Q: What does PBEsol give for Cu₃Co₃Ti₂ [Fmmm] (remark: doubtful: the cell and its end members may not have kept one structure)?
A: The energy of mixing from TiCu3 and TiCo3 in the Pm-3m structure is -126.1 meV/atom.